When the (111) surface of Sc4Pd3Cu in P4/mmm is calculated with r2SCAN meta-GGA, the vacuum work function is 3.49 eV.